Simulation summary

Within PBE+U, orthorhombic Na2NiF4 [#55] is found to have an E_f of -2.73 eV/atom.
Within PBE, monoclinic PdNiGe2 [#14] is found to have an E_f of -0.34 eV/atom.